Calculated properties

thermal ALD of CoSi2 on Co/Si-terminated CoSi2(110) from Co(acac)2, then SiH3Cl, doses: 10 Pa for 2 s then 100 Pa for 10 s, with 5 s purges, acac: acetylacetonate; a mean-field microkinetic model on optB88-vdW//rev-vdW-DF2 (worse than guessing on published processes) (remark: this model missed its lab check; the model has no sink for the precursor's carbon, so any that stays limits growth; saturation is unsure, as dense layers rebuild the surface; no growth of CoSi2, with solid SiC favoured; that may be false, as this functional puts deposition too far uphill); net growth per cycle (GPC) of Co at 100 °C 0.00 atoms/nm²; net growth per cycle (GPC) of Si at 100 °C 0.00 atoms/nm²; net growth per cycle (GPC) of Co at 200 °C 0.00 atoms/nm²; net growth per cycle (GPC) of Si at 200 °C 0.00 atoms/nm²; net growth per cycle (GPC) of Co at 300 °C 0.00 atoms/nm²; net growth per cycle (GPC) of Si at 300 °C 0.00 atoms/nm²
thermal ALD of Co on Co(0001) using CoH(PF₃)₄ and N₂O, doses: 10 Pa for 2 s then 100 Pa for 10 s, with 5 s purges; a mean-field microkinetic model on optB88-vdW//rev-vdW-DF2 (worse than guessing on published processes) (remark: this model missed its lab check; no growth of Co, with solid Co3O4 favoured; that may be false, as this functional puts deposition too far uphill; the precursor alone deposits more if its residues can form a compound); net growth per cycle (GPC) of Co at 400 °C 0.00 atoms/nm²